Computed values

Q: What does DFT-r2SCAN give for tetragonal Hf3Ge2 (P4/mbm)?
A: The lattice constant a is 7.115 Å, the lattice constant c is 3.703 Å, the density is 12.06 g/cm³, the mean distance to the nearest neighbour is 2.702 Å, the shortest distance from Ge to its first shell of neighbours is 2.631 Å and the longest distance from Ge to its first shell of neighbours is 2.843 Å.
In experiments on Hf3Ge2 (P4/mbm), a = 7.06, c = 3.72 Å (U3Si2 type).

Q: What does DFT-PBEsol give for triclinic SiO2 (P1) (remark: doubtful: it relaxed to a cell whose proportions differ from the given one's by over 8%)?
A: The hole mass (harmonic mean over directions) is 4.644 m_e.

Q: What does DFT-PBEsol give for hexagonal Hf4AuZnC2 (P-6m2)?
A: The formation energy is -0.68 eV/atom.

Task: estimate the MACE-MPA-0 (machine-learned potential) result for YRh2GaSi (P4/nmm).
Answer: elastic constant C44 35.83 GPa, Poisson's ratio (Hill average) 0.370, longitudinal speed of sound in a polycrystal 4.847 km/s, transverse speed of sound in a polycrystal 2.201 km/s and elastic Debye temperature 285.9 K